First-principles data

We ran LAK on r2SCAN geometries on an O atom (bonded to 2 In and 1 Ga at 1.85 to 2.10 Å) in amorphous InGaZnO4 with a low mass density of 5.24 g cm⁻³ (defect-free, quenched sample 8) (remark: such values missed their lab check; a learned potential made the glass) and found that its ¹⁷O C_Q is 4.58 MHz.